Compound  Space group  System  Functional  Formation enthalpy [eV per atom]
Sn3S2Se4  #12  freestanding sheet, 1 layer  PBE+D3(BJ)  -0.33
TaNbAsP  #7  -  r2SCAN  -0.87
Ag3InBi2O6  #12  -  PBE  -0.84
LiBaPdH3  #194  -  MACE-MPA-0 (machine-learned potential)  -0.47